Computed values

When Cu on Al's site at the top of the slip by [001] on (110) in cubic RuAl (Pm-3m) is calculated with r2SCAN (remark: this method probably overstates the magnetism), the m_Cu at the fault-plane nearest site is 0.08 Bohr magnetons and the μ(Cu) far from the fault is 0.00 Bohr magnetons.
When Cu on Zn's site at the inversion domain boundary of the type IDB* on (10-10) in hexagonal ZnO (P63mc) (q = -1) is calculated with r2SCAN (remark: the charge may not stay on the guest), the μ(Cu) far from the fault is 0.29 Bohr magnetons.